{"formula": "LaIrCu4", "sg": "Cmmm", "xc": "r²SCAN", "Ir NQCC (absolute value) [MHz]": 573, "maximum iridium nuclear quadrupole resonance (NQR) frequency [MHz]": 319}
{"formula": "ordered VSe0.5S1.5", "sg": "C2/m", "xc": "r²SCAN", "Curie temperature TC [K]": 317}
{"formula": "Rb2In2(Te4O10)(TeO3)2", "sg": "P-1", "case": "oxygen self-interstitial, in the growth environment that most promotes this defect", "xc": "r²SCAN with HSE06 band edges", "remark": "further charges may be stable", "formation energy at the VBM for charge state +2 [eV]": 0.36}
{"formula": "ordered Ba1.5Sr0.5ZnWO6", "sg": "R3m", "case": "niobium replacing tungsten, under growth conditions most conducive to the defect, on the 3a site at (0, 0, 0.38)", "xc": "r²SCAN with HSE06 band edges", "remark": "further charges may be stable", "formation energy at the VBM for charge state -1 [eV]": 2.40}
{"formula": "Yb3AuIn3Ge2", "sg": "P-62m", "xc": "r²SCAN", "zz component of the Au electric-field-gradient tensor in its principal axis system [×10²¹ V/m²]": -1.99, "asymmetry parameter η of the Au EFG tensor": 0.00, "Au NQCC (absolute value) [MHz]": 26.3, "maximum gold nuclear quadrupole resonance (NQR) frequency [MHz]": 13.2}
{"formula": "SrRh2IrGa4", "sg": "R-3m", "case": "193Ir Mössbauer spectrum", "xc": "r²SCAN", "quadrupolar splitting for Ir [mm/s]": -0.60, "zz component of the Ir electric-field-gradient tensor in its principal axis system [×10²¹ V/m²]": -3.91, "asymmetry parameter η of the Ir EFG tensor": 0.00}
{"formula": "ScCoNi2C", "sg": "P4/mmm", "xc": "r²SCAN with spin–orbit coupling", "Sc orbital moment for magnetization along the c axis [Bohr magnetons]": -0.008, "orbital magnetic moment of cobalt with spins along the a axis [Bohr magnetons]": 0.025}
{"formula": "monoclinic Bi2O3(010)/monoclinic YTaO4(001) heterointerface", "xc": "r²SCAN+rVV10 with HSE06 band edges", "remark": "this method missed its lab check", "CBO (film relative to the substrate) [eV]": -1.35}
{"formula": "LaFe4Si4", "sg": "I4/m", "xc": "r²SCAN", "elastic anisotropy (universal index)": 0.72}
{"formula": "La8Au2Ga", "sg": "C2/m", "xc": "r²SCAN", "zz component of the Au electric-field-gradient tensor in its principal axis system [×10²¹ V/m²]": 18.1, "asymmetry parameter η of the Au EFG tensor": 0.58, "Au NQCC (absolute value) [MHz]": 240, "maximum gold nuclear quadrupole resonance (NQR) frequency [MHz]": 127}
{"formula": "Gd2Zn(SO4)2(TeO3)2", "sg": "P-1", "case": "neutral missing gadolinium atom, Gd-rich conditions", "xc": "r²SCAN", "defect formation energy (no ionic relaxation) [eV]": 16.57}
{"formula": "petedunnite (CaZnSi2O6)", "sg": "C2/c", "case": "Si vacancy", "xc": "HSE", "E(2+/+) - E_VBM [eV]": 0.49}
{"formula": "MnFeAlS4", "sg": "P4122", "xc": "r²SCAN with spin–orbit coupling", "magnetic anisotropy energy density [MJ/m³]": -0.025, "magnetic anisotropy energy (MAE) [meV per magnetic atom]": -0.010}
{"formula": "Ni3Pt2", "sg": "R-3m", "xc": "r²SCAN", "ε1 at 633 nm": -19, "optical dielectric constant (imaginary part, 633 nm)": 23}
{"formula": "Ba2ZnGe2OS6", "sg": "P-421m", "case": "holes", "xc": "HSE06 with spin–orbit coupling", "highest power factor normalised by the relaxation time at 900 K [×10¹⁰ W/(m K² s)]": 18}
{"formula": "CdO", "sg": "Fm-3m", "case": "Cd vacancy", "xc": "HSE", "E(3+/2+) - E_VBM [eV]": 0.18, "E_CBM - E(3+/2+) [eV]": 0.72}
{"formula": "Cs2Al2O(PO4)2", "sg": "P-1", "case": "evaluated at temperature T = 300 K", "xc": "r²SCAN", "median relaxation time τ of the heat carriers in the direction of maximum thermal conductivity [ps]": 1.1}
{"formula": "Ag3MnBr2Cl6", "sg": "P-1", "xc": "r²SCAN+U+rVV10", "Br NQCC (absolute value) [MHz]": 274, "maximum bromine nuclear quadrupole resonance (NQR) frequency [MHz]": 150}
{"formula": "Ba8SbP4", "sg": "F-43m", "xc": "r²SCAN+rVV10", "occupation n_3p per P atom": 5.0, "centroid of the occupied P 3p PDOS (E_VBM = 0) [eV]": -1.22}
{"formula": "LiAuSe", "sg": "Fddd", "xc": "r²SCAN", "Au NQCC (absolute value) [MHz]": 583, "maximum gold nuclear quadrupole resonance (NQR) frequency [MHz]": 293}
{"formula": "MgAu2Al", "sg": "P63/mmc", "xc": "r²SCAN", "zz component of the Au electric-field-gradient tensor in its principal axis system [×10²¹ V/m²]": -7.39, "asymmetry parameter η of the Au EFG tensor": 0.00}
{"formula": "ordered InSe0.75S0.25", "sg": "P63mc", "case": "holes", "xc": "HSE06 with spin–orbit coupling", "thermopower S with 1e+19 carriers/cm³ at room temperature [μV K⁻¹]": 244, "thermopower S with 1e+21 carriers/cm³ at room temperature [μV K⁻¹]": 16}
{"formula": "Hf2(CN2)N2", "sg": "P-3m1", "case": "niobium replacing hafnium, Δμ from equilibrium with the host's decomposition products", "xc": "r²SCAN with HSE06 band edges", "formation energy with the Fermi level at midgap [eV]": 0.31}
{"formula": "HfZrFeRu", "sg": "F-43m", "xc": "r²SCAN with spin–orbit coupling", "Fe orbital moment for magnetization along the c axis [Bohr magnetons]": 0.017, "Ru orbital moment for magnetization along the c axis [Bohr magnetons]": 0.001, "orbital magnetic moment of iron with spins along the a axis [Bohr magnetons]": 0.017}